First-principles data

* Ba2ZnGa3Al4 (P-4m2), neutral Al-on-Ga antisite (4-fold site), 30-atom cell, chemical potentials of the pure elements: DFT-r2SCAN formation energy 0.30 eV
* LaO2 (Immm), Zr substituting for La, 1 in 10: r²SCAN+D3(BJ)-ATM substitution energy 0.95 eV
* ordered ZnSe0.25S0.75 (Cm): Stillinger-Weber (force field) volume 20.7 Å³ per atom
* Ca4Y3ScTe8 (R-3m), substitutional La on the Y site, 1 of 6 replaced: DFT-r2SCAN lattice constant a 8.772 Å, lattice constant c 21.91 Å, mean distance from the doped site to its 6 nearest neighbours 3.198 Å, change in volume per atom 1.190 %
* Hf2Ti3CN4 (I4mm): rMS-RPBEl (remark: doubtful: it includes the strain energy of another functional's geometry) formation energy -1.48 eV per atom
* 1T-TaS2 (P-3m1): DFT-HSE06 density of states within about 0.4 eV of the Fermi level 0.385 states/eV per atom
* PtS2Cl2 (C2/m): HISS (remark: doubtful) electron effective mass 0.53 electron masses
* YScCu (I4mm): DFT-r2SCAN density of states within about 0.2 eV of the Fermi level 1.094 states/eV per atom, mean Fermi velocity 2.126 10⁵ m/s
* Na2SrThTe4 (P2/m), Sb substituting for Te (next to 3 Na, 1 Sr and 2 Th), 1 in 16: LC-ωPBE (remark: doubtful) computed widest gap near the Fermi level 5.384 eV
* Mg3CdCu6Ga2 (P3m1): SevenNet-l3i5 (machine-learned potential) formation energy -0.19 eV per atom
* Ni4AgIn (F-43m), substitutional Au on the Ni site, 1 of 16 replaced: DFT-PBEsol (remark: not the ground state; doubtful) density of states within about 0.4 eV of the Fermi level 1.032 states/eV per atom
* SnSe (P21/m): EV93 hole mass (harmonic mean over directions) 0.138 m_e; vs experimental value: SnSe (orthorhombic, Pnma): hole mass = 0.15 m_e (density-of-states)